transition-state theory on r2SCAN+rVV10 (no better than guessing on published processes) gives the initial uptake of tetrakis(dimethylamido)hafnium with no inhibitor on bare W(110) versus amorphous Si2N2O with 1.7 NH2, 3.4 OH and 3.4 NH per nm² (gas-phase precursor at a pressure of 10 Pa) (remark: this method missed its lab check on sticking probabilities; first steps on ideal surfaces, not a film's selectivity; one patch of a glass that a learned potential made; the limits are for a further step that takes 1 s or no time; the slab has a lower form; this approach missed its lab check on selectivity; uptake on W(110) may be too high) a lower limit of log10 of the uptake rate on W(110) over that on Si2N2O (350 °C) of 2.0 and a upper limit of log10 of the uptake rate on W(110) over that on Si2N2O (350 °C) of 3.